Calculated properties

Ca3Ga2O6 [I4/mmm], +2% uniaxial strain along [100], other dimensions held / PBEsol / optical transition energy (median): 7.978 eV / energy difference ΔE with respect to the unstrained lattice: 2.430 meV per atom / stress along the uniaxial loading direction (positive for tension): 3.558 GPa
NaHSe [P4/nmm], in the unit cell of NaHS / rev-vdW-DF2 / optical transition energy (median): 6.344 eV
yavapaiite-type SrGeP₂O₈ [C2/m], +2.4% (001) biaxial strain / vdW-DF2 / optical transition energy (median): 10.42 eV / energy difference ΔE with respect to the unstrained lattice: 8.787 meV per atom / mean biaxial stress (tension positive): 4.633 GPa
Nb₂O₅ [Pnma] / Hartree-Fock / optical transition energy (median): 18.04 eV
MgMoN2 [P63/mmc], +4.5% shear strain between [11-20] and [0001] / PBEsol / optical transition energy (median): 4.648 eV / energy difference ΔE with respect to the unstrained lattice: 10.84 meV per atom / τ: 8.047 GPa
ScAg₂InS₄ [P2/m], in the unit cell of ScAg₂BiS₄ / r2SCAN / optical transition energy (median): 4.269 eV
SbOI [P4/nmm] / rev-vdW-DF2 / optical transition energy (median): 3.997 eV
Mg2AgO6I [R3] / SCAN / optical transition energy (median): 9.795 eV
Ca3CdO4 [Pmmm] / BLYP / optical transition energy (median): 8.047 eV
Sr2LuSbO6 [C2/m] / PBEsol / optical transition energy (median): 8.682 eV
Be₆CdHgS₈ [F4̄3m] / SCAN / optical transition energy (median): 7.251 eV
KScC₂O₆ [R3̄] / PBEsol / optical transition energy (median): 9.372 eV
InWN₃ [Pmc2₁], +1% (001) biaxial strain / PBEsol / optical transition energy (median): 3.583 eV / energy difference ΔE with respect to the unstrained lattice: 1.506 meV per atom / mean biaxial stress (tension positive): 1.921 GPa
Al₂Ga₂P₃As [P3m1] / PBEsol / optical transition energy (median): 4.362 eV
KBiZr2O6 [R3] / PBEsol / optical transition energy (median): 6.387 eV
Cd₂GeO₄ [I4/mmm] / HSE06+BSE / optical transition energy (median): 7.821 eV